Calculated properties

| Crystal | Symmetry | System | Theory | Remark | Surface energy γ [J/m²] |
|---|---|---|---|---|---|
| Y6In2N(111) surface | Fm-3m, cubic | - | r2SCAN | - | 1.0 |
| SrPdPb(101) surface | Pnma, orthorhombic | - | r2SCAN | - | 0.6 |
| strontium hexagallate magnetoplumbite(0001) surface | - | - | r2SCAN+rVV10 | may be polar | 1.6 |
| BaCuSiTe3 | Pc | (10-2) surface | r2SCAN | - | 0.3 |
| La4CoSn(11-1) surface | C2/m, monoclinic | - | r2SCAN | - | 0.8 |
| NaBaNb2O6(001) surface | P4/mmm, tetragonal | - | r2SCAN | - | 1.1 |
| Al4SnSb2Se(101) surface | I-42m, tetragonal | - | r2SCAN+rVV10 | - | 0.8 |
| monoclinic rubidium molybdate(20-1) surface | - | - | r2SCAN | - | 0.2 |